First-principles data

According to harmonic transition-state theory on rev-vdW-DF2, the SiH3Cl* → SiH2Cl* + H* step on Si-terminated NiSi2(111) at a CH2CHCH2 precoverage of 5.2 nm⁻² (A = 1.15 nm²) (remark: this method missed its lab check on clean surfaces' barriers; the layer has a lower arrangement that the search missed; the surface itself rearranges; the layer rearranges into a higher form than its reference, and a lower one may exist; the search may have missed a lower arrangement of the layer) has a common logarithm of the reaction probability per surface collision from the gas phase at 300 °C, layer blocking not included of -13.0.
At the DFT (PBEsol) level, a (111)-oriented BaTiO3/BaSnO3 perovskite superlattice (1 and 1 cation planes in turn, stress-free, space group Fm-3m, pseudocubic axes a ≤ b ≤ c, single domain at 0 K and fixed strain) (remark: the same calculation in r2SCAN+rVV10 missed its lab check) shows a cross-plane relative permittivity εr between applied fields of ±1 MV/cm of 32.3, a ΔP⊥ at an out-of-plane field of 1 MV/cm of 2.77 μC/cm2 and an energy storage density at 1 MV/cm perpendicular to the layers of 1.37 J/cm³.
According to PBE0-D3(BJ)/SMD//B3LYP-D4, aqueous F⁻ attack on the Si-H bond of Si(SiH3)F2-H, a cluster model of silicon, in the presence of NH4⁺ (3 extra explicit H2O, [preassociated etchant] = 1 M, associative mechanism) (remark: this method missed its lab check; the change with temperature is unreliable) has a log₁₀(k_TST/s⁻¹) per bond (80 °C, [preassociated etchant] = 1 M) of 0.4.
According to r2SCAN meta-GGA, Zr diffusing by the vacancy mechanism in VN (vanadium mononitride) in P-6m2 (on the V sublattice, in a pair with one V vacancy) (remark: not checked against measurements; a structure wasn't relaxed in its final electronic state; activation energies built on it missed their lab check) has a migration barrier within the (001) plane of 2.74 eV, an upper bound on the migration barrier for three-dimensional diffusion of 3.17 eV and a highest transition-state energy among the impurity hops, referenced to the ground-state impurity–vacancy complex of 1.88 eV.
According to ωB97M-V/SMD//B3LYP-D4 with no outer waters, aqueous [Ga(C6H4O2)3]³⁻ (octahedral, singlet, ligand bound by 6 phenolic O; ligand, in any protonation state: catecholate) has a highest occupied MO energy of -6.966 eV, a lowest virtual orbital energy εL (possibly a diffuse state) of 0.976 eV, a solvation energy ΔE_solv in implicit solvent of -1438.6 kJ/mol and an electric dipole moment with respect to the center of mass of 0.16 D.
According to r2SCAN on r2SCAN+rVV10 geometries, a free-standing wurtzite (P6_3mc) GaN(0001) slab with 7 cation layers (2×2 surface unit cell (35 Å²) with 3 each of OH⁻ and H⁺ adsorbed on the positive and negative sides, respectively) (remark: not checked against measurements; sensitive to the arrangement of H) has a vacuum level (VL) offset of the +P face with respect to the −P face of 0.97 eV.
At the harmonic transition-state theory on RPBE//rev-vdW-DF2 level, the reaction SiH3CH3* → SiH2CH3* + H* on Si-terminated CoSi2(111) precovered with 2.7 Me-amd per nm² (1.49 nm² cell, Me-amd: N,N'-dimethylacetamidinate) (remark: an adsorbed state may be short-lived; the layer rearranges into a lower form than its reference; the layer has a lower arrangement that the search missed; counts from the reactant's rearranged layer; the top may be too high, as its layer is in a higher form than the reactant's) shows a log10 of the reverse rate constant in s⁻¹ at 300 °C, per site at unit coverages of -3.9.
According to DFT-LDA, P21/c HfO2 with 9.38% of the cations replaced by La and 9.38% by V (σ = 0, single SQS configuration, Hf26La3V3O64) (remark: not checked against measurements) has a min(apc, bpc, cpc) of 5.072 Å, a pseudocubic lattice parameter bpc, with apc ≤ bpc ≤ cpc of 5.145 Å and a longest pseudocubic lattice constant of 5.278 Å.
According to RPBE+D4, H diffusion along the coincidence interface of Ru(0001) with two sheets of graphene (13 surface cells on 16 of graphene, rotated 13.9°, with graphene strained by -1% and -1%) (remark: the same calculation in r2SCAN missed its lab check; an idealized interface; its electronic state is unsure; its dispersion energy is unsure) has a migration activation energy Em of the H interstitial along [2-1-10] of 0.53 eV and a migration activation energy Em of the H interstitial along [01-10] of 0.53 eV.
At the HISS level, a W_{Hf}-v_{O} pair in monoclinic hafnium dioxide in P21/c (occupying the O(3 Hf, mean 2.08 Å) site, net magnetization 2 μB in charge state +2 and 1 μB in charge state +1, metastable configuration in charge states +2 and +1) (remark: the host also self-traps holes; such values missed their lab check) shows an Eem for hole capture at q = +1 (vertical, if radiative) of 3.02 eV and a vertical photoionisation energy for hole release from charge state +2 of 5.15 eV.
According to DFT (PBEsol), the band of the bend of OH bonded to Si (the higher in wavenumber of 2 such; one mode per cell) at the reacting site after the step O-Hf(C5H5)(OH)2* + H2O → O-Hf(OH)3* + CpH (earlier: HfCp(NMe2)3 binds at O-H and loses NMe2 as HNMe2, then H2O replaces the grafted group's NMe2 with OH, releasing HNMe2 (twice)) on α-cristobalite SiO2(101) with 4.9 single silanols per nm² (1.6 nm² cell) (remark: such values missed their lab check in r2SCAN+rVV10; the product may have lower forms) has a band position (harmonic approximation) of 1133 cm-1.
According to HSE06 hybrid DFT, a Pb_{Ti} center in rutile titania in P42/mnm (remark: a further charge may be stable) has a most positive stable charge state of 0.00 e and a q_min (lowest stable charge state) of -2 e.
At the RPBE on rescaled r2SCAN geometries level, the W_Mo + N_i defect complex in Mo (molybdenum) in Im-3m (separated by 2.17 Å, 4 host atoms adjacent to both, 5 Mo around N, 108-site supercell) (remark: not checked against measurements) shows a binding energy of the complex (positive if association is favoured) of -0.096 eV.
According to r2SCAN meta-GGA, an O atom (bonded to 3 Ga; 2.99 Å from the defect) at an O vacancy (charge +2; the missing O was bonded to 4 Ga; nearest metals Ga at 2.1 Å, Ga at 2.3 Å, Ga at 2.4 Å, Ga at 2.7 Å and Ga at 3.1 Å) in amorphous In-Ga-O with In:Ga = 1:5 (remark: not checked against measurements; a learned potential made the glass; includes a lasting rearrangement of the glass; without the cell's charged background, about 0.2 eV higher per unit of positive charge; with the core hole its sign may differ) has an O 1s binding energy shift without final-state effects, relative to the O average in the defect-free film of 0.87 eV and a defect-induced initial-state shift in the O 1s binding energy of the same atom of 0.34 eV.
At the DD-PBE0 on HSE06 geometries level, a Si_{Y} center in C-type yttrium(III) oxide (charge 0, spin 1/2, on the Y site with 6 O at a mean 2.28 Å, about C1 symmetry, nucleus: O with 4 Y at 2.25 to 2.30 Å, 4.2 Å from the atom with the most spin) (remark: this charge is never the stable one) shows a ¹⁷O Fermi contact term of -8.41 MHz, an axial component of the ¹⁷O hyperfine tensor, (A∥ − A_iso)/2 of -1.88 MHz, a CQ(¹⁷O) of -0.82 MHz and a N↑ − N↓ in the atom's Voronoi cell of 0.036 electrons.
According to rev-vdW-DF2, *BHCl → *BH + *Cl over Rh(100) has a length of the breaking B-Cl bond in the transition state of 2.25 Å, an imaginary frequency of the transition state (magnitude, rigid slab) of 187 cm-1, a net adsorbate charge at the transition state from Bader analysis of -0.07 e and a ZPE correction to Ea,fwd of -0.01 eV.
At the ωB97M-V/SMD//B3LYP-D4 level, the aqueous cleavage of the Si-C bond of Si(OH)-CH2 at a corner of the cage Si4(CH2)6, whose other corners bear H (a cluster model of SiC) by water (3 further explicit waters, in pure water, dissociative path) (remark: this method missed its lab check; no saddle was found, so a constrained structure stands in for it) shows a ΔG‡(TS2) with respect to the separated reactants for Si–O bond formation at 25 °C of 109.7 kJ/mol.
According to optB88-vdW//rev-vdW-DF2, Ru(MeCp)2 adsorbed on Ru(0001) precovered with 7.5 O per nm² (A = 1.59 nm²) (remark: the same calculation in rev-vdW-DF2 missed its lab check on clean surfaces) has an adsorption energy ΔE_ads (exothermic negative) of -1.42 eV and an adsorption energy relative to that on the clean surface (positive = destabilized) of -0.15 eV.
At the r2SCAN+rVV10 level, O-covered Ta(110) at a coverage of 19.6 O atoms/nm², starting from the clean surface (cell area 0.92 nm²) (remark: a rebuilt layer, which a real surface needn't reach) shows an initial mean Bader charge of surface Ta later bonded to 1 added O of 0.11 e, a final-state mean Bader charge of surface tantalum bonded to 1 added O of 0.43 e, an initial mean bond distance to back-bonded Ta neighbours, intact bonds, for surface Ta that takes up 1 added O of 2.832 Å and a mean Ta–Ta back-bond length after modification, intact back bonds of surface Ta bonded to 1 added O of 2.914 Å.
According to RPBE on rescaled r2SCAN geometries, (100) cleavage through a layer of substitutional Mo on Cu sites in Cu (copper) in Fm-3m (3.92 Mo atoms/nm² (1 per 4 primitive surface cells), charge-neutral supercell, cleaved between atomic layers 1.79 Å apart) (remark: not checked against measurements) has a Griffith work of fracture after relaxation (both fracture surfaces together) of 2.86 J m⁻².
At the HISS level, a Sc_{Al}-v_{Al} pair in AlN (aluminum nitride) (spin-polarized, total moment 1 μB at charge state -2 and 0 μB at charge state -3, not the lowest-energy structure but a metastable one at charge state -2) (remark: such barriers missed their lab check, and real ones can be far lower) shows a classical thermal barrier for electron capture from the 1D configuration-coordinate model, starting charge state -2 of 1.67 eV, a Marcus barrier height for electron trapping at the defect with charge -2 of 1.57 eV and a Marcus activation energy for hole capture by the defect in charge state -3 of 1.48 eV.
At the DFT (PBEsol) level, disorder due to antisite defects in OsSi (osmium monosilicide) in Pm-3m (chemical long-range order 0.75 (1 ordered, 0 random), spin-polarized from a ferromagnetic start) (remark: the lattice partly rebuilt itself on relaxing; relaxed without spin) shows a typical dNN(Os–Os) of 2.80 Å, a typical interatomic distance from osmium to the closest silicon atom of 2.43 Å and a typical dNN(Si–Si) of 2.64 Å.
At the r2SCAN+rVV10 level, the reaction N-H* + V(NMe2)4 → N-V(NMe2)3* + HNMe2 (first ligand exchange) on β-Si3N4(0001) with 6.0 NH2 and 6.0 NH per nm² (1.50 nm² cell) (remark: not checked against measurements; includes a rearrangement after desorption) shows an energy of desorption of the gaseous product of -0.66 eV.
At the LC-ωPBE-D3(BJ)/SMD//B3LYP-D4 level, the wet-etch step in which H3PO4 in water breaks the Al-Sb bond of the AlSb cluster model Al(OH)2(H2O)-SbH2 (3 extra explicit H2O, [etchant] = 1 M, incoming ligand coordinates to the metal first) (remark: this method missed its lab check; the change with temperature is unreliable; the metal has fewer neighbors than in many solids, so may react far more easily than its film; the metal may hold too few waters; ωB97M-V's barriers on metals are below measured ones) shows a log10(k_Eyring/s⁻¹) per bond at 80 °C with 1 mol/L etchant of 7.4.
According to HSE06 hybrid DFT, a Si_{Ga}-v_{Ga} pair in GaP (gallium(III) phosphide) (charge 0, spin 1, about Cs symmetry, nucleus: Ga with 4 P at 2.35 to 2.38 Å, 2.35 Å from the atom with the most spin, mean of 2 alike) (remark: the isotropic part lacks core polarization) has a smallest-magnitude principal value of the ⁶⁹Ga hyperfine tensor of -20.6 MHz, a gallium-69 hyperfine parameter along the principal axis of second-strongest coupling of -25.2 MHz and a ⁶⁹Ga principal hyperfine coupling constant (largest in magnitude) of -26.8 MHz.
According to r2SCAN meta-GGA, an In atom (bonded to 6 O; to 5 O without the defect; 2.50 Å from the defect) at interstitial H (charge +1; as a hydroxyl; nearest metals In at 2.5 Å, In at 2.6 Å, In at 2.6 Å, In at 2.7 Å and Ga at 2.8 Å) in In-Ga-Zn oxide (amorphous, 4:1:1 metal atomic ratio) (remark: such values missed their lab check, which had only other elements; a learned potential made the glass) has a C_Q(¹¹⁵In) of -317 MHz and an electric field gradient asymmetry parameter of 0.28.
At the HSE06 ΔSCF on r2SCAN+rVV10 geometries level, an N atom (bonded to 3 Si of the surface) of reacted NF3 (split into N (on Si) and 3 × F (on Si)) on Si(100)-2×1 surface saturated with H–Si–Si–NH2 dimers, all oriented the same way within a row (adsorption density 0.85 nm⁻²) (remark: not checked against measurements; other products may be lower) shows a N 1s XPS peak shift in binding energy, referenced to N with 3 bonded F neighbours in NF3 vapour of -13.15 eV.
At the HISS level, near-interface Si dangling bond (back bonds: 2 Si, 1 O) in HfO2 on Si(001) (0.6 Å into the Si from interface 2, the lower (001) face of Si against HfO2, total charge 0, reaction: Si-H + H2O → Si-OH + H2) (remark: one path at one site in one model; not checked against measurements) shows an EIS − [E(neutral passivated site) + E(H2O, gas)] of -0.14 eV and an E_final − [E(isolated neutral passivated site) + E(H2O, gas)] of -0.92 eV.
According to ωB97M-V/SMD//B3LYP-D4, the aqueous cleavage of the Si-C bond of SiF3-CH2Si(OH)3 (a cluster model of SiC or SiCO) by OH⁻ (3 further explicit waters, etchant at 1 mol/L, associative path) (remark: this method missed its lab check) has a Gibbs free energy barrier at 25 °C (largest rise from the reactants or any preceding minimum, including off-path minima) of 140.9 kJ/mol, a log10(k_Eyring/s⁻¹) per bond at 25 °C with 1 mol/L etchant of -11.9 and an Eyring log(k2/M⁻¹ s⁻¹) per bond at 25 °C and infinite dilution of -0.3.
According to PBEsol on HSE06 geometries, Mn on Zr's site in monoclinic ZrO2 in P21/c (charge +2, spin 1/2, about C1 symmetry, nucleus: Mn with 6 O at 1.84 to 2.00 Å, part of the defect and with the most spin) (remark: the ground state is unsure; may be spin-contaminated) has a N↑ − N↓ in the atom's Voronoi cell of 2.551 electrons.
According to rev-vdW-DF2, subsurface B interstitial at the Sc-terminated ScSi(010) surface (axes c < a < b, 1.7 B atoms/nm², most stable site within 2.15 Å below the surface) (remark: run without spin, though it may be magnetic; metastable, as a structure with a displaced host atom lies over 1 eV lower) has a ν_min(B) (lowest of 3 modes, fixed host) of 364 cm-1, a middle of the three vibrational frequencies of B (host atoms fixed) of 587 cm-1 and a highest of the three vibrational frequencies of B (host atoms fixed) of 728 cm-1.
According to PBEsol on HSE06 geometries, an Al_{Si}-B_{Si} pair in hafnon (hafnium orthosilicate) (charge -1, spin 1/2, about Cs symmetry, nucleus: Hf with 8 O at 2.07 to 2.31 Å, 2.31 Å from the atom with the most spin) (remark: the isotropic part lacks core polarization) has an A_iso(¹⁷⁷Hf) of -9.26 MHz and an axial part (A∥ − A_iso)/2 of the ¹⁷⁷Hf hyperfine tensor of -0.41 MHz.